First-principles data

[DFT-r2SCAN] trigonal Ge2Ni9Si (P-3m1, #164): net magnetic moment = 0.00 μB/atom
[DFT-r2SCAN] hexagonal intermetallic Nb5GaSn3 (P63/mcm, #193): net magnetic moment = 0.00 μB/atom
[DFT-r2SCAN] tetragonal intermetallic Ti3In (I4/mmm, #139): net magnetic moment = 0.00 μB/atom
[DFT-r2SCAN] cubic barium strontium oxide (Ba3SrO4) (Pm-3m, #221): net magnetic moment = 0.00 μB/atom
[r²SCAN+rVV10] TeO3 (Pnma): net magnetic moment = 0.00 μB/atom
[DFT-r2SCAN] Zn8TeSe2S5 (P-4): net magnetic moment = 0.00 μB/atom
[r²SCAN+rVV10] trigonal CN2V6 (P312, #149): net magnetic moment = 0.00 μB/atom
[DFT-PBEsol] monoclinic calcium lead titanium oxide (Ca4PbTi3O12) (P21/c, #14): net magnetic moment = 0.00 μB/atom
[DFT-r2SCAN] Mo2Be3B2 (C2/m): net magnetic moment = 0.00 μB/atom
[DFT-PBEsol] C14 Laves phase Be2Cr: net magnetic moment = 0.00 μB/atom
[DFT-PBEsol] hexagonal zirconium tungsten silicide (ZrWSi) (P-62m, #189): net magnetic moment = 0.00 μB/atom
[DFT-r2SCAN] rhombohedral tungsten ruthenium carbide (W6RuC7) (R3m, #160): net magnetic moment = 0.00 μB/atom
[DFT-r2SCAN] delafossite CuGaO2: net magnetic moment = 0.00 μB/atom
[DFT-r2SCAN] cubic intermetallic Hf2ReZn (Fm-3m, #225): net magnetic moment = 0.00 μB/atom
[DFT-r2SCAN] HoPtBe (Pnma) (remark: 4f moments left out): net magnetic moment = 0.00 μB/atom
[DFT-r2SCAN] tetragonal zirconium telluride (ZrTe) (I41md, #109): net magnetic moment = 0.00 μB/atom